First-principles data

## hexagonal La2O3 (P-3m1), Al on La's site, charge -1, spin 1/2, about Cs symmetry, nucleus: La with 7 O at 2.32 to 2.73 Å, 3.86 Å from the atom with the most spin, mean of 2 alike
HSE06 results
remark: the cell is far too small for this state
site spin magnetisation (Voronoi-cell integration): 0.005 electrons
d-orbital spin population in the atom's PAW sphere: 0.003 electrons
f component of the site's PAW-sphere spin magnetisation: 0.002 electrons